PET-OMAD-S (machine-learned potential) gives Ba$_2$LaNbO$_6$ (#12) ((001) plane strained biaxially by -2.4%) (remark: without LO-TO splitting) a highest zone-center phonon frequency of 734 cm⁻¹.